First-principles data

1. SnBiSbS4, neutral missing antimony atom in a sheet, 28-atom cell, from the pure elements: MACE-MPA-0 (machine-learned potential) defect formation energy 0.97 eV